formula	space group	method	result
Mn2Fe3Zn	P4/mmm	r2SCAN	formation energy 0.1 eV per atom
Li2PdS2O8	P-1, triclinic	r2SCAN	nearest neighbours (S–O) 1.45 Å; nearest neighbours (Li–O) 2.01 Å; nearest neighbours (Pd–O) 2.02 Å